Q: What does MACE-MPA-0 (machine-learned potential) give for Cr1 N2 Zr1 in P4/mmm (remark: without LO-TO splitting)?
A: The highest-frequency Γ mode without LO–TO splitting is 485 cm⁻¹.

Task: estimate the DFT-PBE result for Bi1 O2 Rb1 in R-3m.
Answer: electron effective mass m* 0.34 m0